DFT results

rhombohedral cesium hexafluoroiodate(V) (CsIF₆) (R-3) by r2SCAN -> energy above hull 13 meV/atom, cohesive energy 2.94 eV/atom, density 4.10 g/cm³, formation energy with spin-orbit coupling -2.030 eV/atom